Compound, Functional, Valence band offset ΔEv (positive if lower in MgS) [eV], Calculated energy gap of AlP [eV], Calculated energy gap of MgS [eV]
junction between AlP and MgS (substrate: AlP0.875Sb0.125(110)), HSE06 + SOC, 1.87, 2.16, 4.53